Calculated properties

| Formula | Functional | Remark | Em^[001] (Ru interstitial/interstitialcy) [eV] | Em^[1-30] (Ru interstitial/interstitialcy) [eV] |
|---|---|---|---|---|
| intergranular diffusion of ruthenium along the Σ5(310)[001] symmetrical tilt boundary of bcc molybdenum | RPBE | the same calculation in r2SCAN missed its lab check | 0.80 | 0.80 |